Computed values

Within B3LYP-D4/C-PCM, the second transition state in the aqueous cleavage of the Ti-N bond of Ti(OOH)(OH)2-NHTi(OH)3 (a cluster model of titanium nitride in peroxide) by HO2⁻ (keeping its O-O bond) (3 further explicit waters, etchant at 1 mol/L, a path on which the metal first binds the new group; at this point: H transfer) is found to have a length of the Ti–N bond to the leaving group of 2.158 Å and an imaginary frequency magnitude of 128 cm-1.
Within B3LYP-D4/C-PCM, the first transition state in the aqueous cleavage of the Ti-N bond of TiF3-NHTi(OH)3 (a cluster model of the oxidised surface of a nitride of Ti) by H2O2 (keeping its O-O bond) (3 further explicit waters, etchant at 1 mol/L, a path on which the metal first binds the new group; at this point: Ti-O forms) is found to have a length of the Ti–N bond to the leaving group of 2.165 Å, an imaginary frequency magnitude of 64 cm-1, a Ti-O distance (forming bond) of 3.154 Å and an angle between the incoming and leaving groups at the reaction center of 96 °.
the reactant complex of the gas-phase ligand exchange Ti(N(CH3)2)2Cl2 + Al(CH3)3 → Ti(N(CH3)2)(CH3)Cl2 + Al(N(CH3)2)(CH3)2 (singlet) was studied in ωB97X-D3(BJ), where its Ti-N internuclear distance for the bond broken in going from reactants to products equals 2.04 Å, its Mayer bond index of the Ti-N bond that the reaction cleaves equals 0.69, its Al-C internuclear distance for the bond broken in going from reactants to products equals 2.06 Å, its Mayer bond index of the Al-C bond that the reaction cleaves equals 0.70, its Ti–C distance (bond formed in the reaction) equals 2.46 Å and its Mayer bond order (MBO) of the Ti–C bond created during the reaction equals 0.52.
Within B3LYP-D4/C-PCM, the first transition state in the aqueous cleavage of the Ti-N bond of Ti(OH)3-NH2 (a cluster model of the oxidised surface of a nitride of Ti) by HO2⁻ (keeping its O-O bond) (3 further explicit waters, etchant at 1 mol/L, a path on which the metal first binds the new group; at this point: Ti-O forms and 2 H transfers) is found to have a length of the Ti–N bond to the leaving group of 2.247 Å, an imaginary frequency magnitude of 672 cm-1, a Ti-O distance (forming bond) of 2.503 Å and an angle between the incoming and leaving groups at the reaction center of 77 °.